At the r2SCAN meta-GGA level, tetragonal BeCdSe2 (beryllium cadmium selenide) in I-42d shows a calculated minimum vertical band gap of 2.325 eV.

According to vdW-DF-C09, monoclinic B4N3P in Cm has a calculated energy gap of 0.82 eV.

At the r2SCAN+rVV10 level, CuNi4AlP in P4/mmm shows an E_f of -0.47 eV atom⁻¹.

At the PET-OMat-S (machine-learned potential) level, SrGe5Te6 in C2/m (remark: without LO-TO splitting) shows a highest optical phonon frequency at Γ of 156 cm⁻¹.

At the r2SCAN meta-GGA level, In5Ga2Sb3As4 in R3m (-1.2% uniaxial strain along [0001]) shows a mean strain normal to the load axis of 0.281 %.

At the DFT (PBEsol) level, Ga3P2Sb in Imm2 shows a lowest optical phonon frequency at Γ (imaginary shown as negative) of 65.18 cm⁻¹.

According to PET-OMat-S (machine-learned potential), monoclinic CdHg2ZnS4 (cadmium mercury zinc sulfide) in Cm (-1.5% strain along [100], no Poisson relaxation) has a lowest optical phonon frequency at Γ (imaginary shown as negative) of 22.87 cm⁻¹.

At the DFT (PBEsol) level, rhombohedral Mg4HgS2Se3 in R3m (under +3.6% shear between [11-20] and [0001]) shows an E_strain of 1.405 meV atom⁻¹ and a shear stress τ of 0.496 GPa.

At the DSH level, tetragonal magnesium telluride in P4_2/mnm shows a calculated energy gap of 3.79 eV. As measured, MgTe (phase not stated) has a band gap of 3.6 eV.

At the PBE0 level, B5P3AsSb in R3m (+1.8% shear strain between [1-100] and [0001]) shows a calculated energy gap of 1.36 eV.

According to SCAN, Heusler MgSnNi2 has a DOS within ~0.2 eV of EF of 0.492 states/eV per atom and a mean Fermi speed of 6.514 10⁵ m/s.

At the MS-B86bl level, Cu3Ni in P63/mmc shows a calculated energy gap of 0.00 eV. Experimentally, Cu0.75Ni0.25 (alloy, Fm-3m) has a band gap of 0 eV (metallic, no gap).

At the vdW-DF2 level, rhombohedral RbK2ScBr6 (rubidium potassium scandium bromide) in R3 (remark: doubtful) shows a hole eff. mass (directional harmonic avg.) of 6.968 m_e.

At the HISS level, tetragonal Hf-Pd-Ga compound Hf4PdGa in I422 shows a calculated energy gap of 0.00 eV.

According to rVV10, monoclinic InAl2S3 (indium aluminum sulfide) in C2/m has an E_f of -0.85 eV atom⁻¹.

According to r2SCAN+SOC, orthorhombic HfTaN (hafnium tantalum nitride) in Cmmm (constrained to the HfZrN lattice) has a DOS within ~0.2 eV of EF of 0.526 states/eV per atom.